{"formula": "BeCd2Te3", "sg": "P3m1, no. 156", "xc": "PET-OMat-S (machine-learned potential)", "lowest optical phonon at the zone centre (negative if imaginary) [cm⁻¹]": 27.78}
{"formula": "PbSi3C2Ge2", "sg": "P3m1, no. 156", "case": "at 6 GPa", "xc": "rev-vdW-DF2", "remark": "doubtful: the k-mesh, or the interpolation on it, may be too coarse", "density of states within about 0.2 eV of the Fermi level [states/eV per atom]": 0.174}
{"formula": "MgHfAgTl", "sg": "F-43m, no. 216", "xc": "DFT-PBEsol", "density of states at the Fermi level [states/eV per atom]": 0.333, "mean Fermi velocity [10⁵ m/s]": 5.564}
{"formula": "PtNiSi2", "sg": "Pmn2_1, no. 31", "case": "uniaxial strain ε = +2.4% along [100]", "xc": "DFT-PBEsol", "lattice constant a [Å]": 3.583, "lattice constant b [Å]": 5.300, "lattice constant c [Å]": 5.696, "density [g/cm³]": 9.515, "mean distance to the nearest neighbour [Å]": 2.350, "shortest distance from Si to its first shell of neighbours [Å]": 2.343}
{"formula": "Hf2SnO6", "sg": "P-3m1, no. 164", "xc": "HSE06@PBE", "theoretical band gap [eV]": 4.11}
{"formula": "SnPtS4", "sg": "P-3m1", "case": "-1% biaxial strain in the (0001) plane", "xc": "PET-OMAD-S+D3(BJ) (machine-learned potential)", "remark": "doubtful: it relaxed to a cell whose proportions differ from the given one's by over 8%", "energy relative to the unstrained cell [meV/atom]": 1.810, "mean in-plane stress, positive in tension [GPa]": -1.562}
{"formula": "Ti2HfCN2", "sg": "P3m1, no. 156", "xc": "DFT (LDA)", "energy of formation [eV/atom]": -1.77}
{"formula": "As4Se4BrClI2", "case": "atomically thin sheet, uniaxial Δa/a0 = +1.5%, with a the shortest lattice vector", "xc": "DFT-PBEsol", "remark": "doubtful: the k-points may have missed a band edge, or a crossing of bands", "mean electron mass [m_e]": 0.23}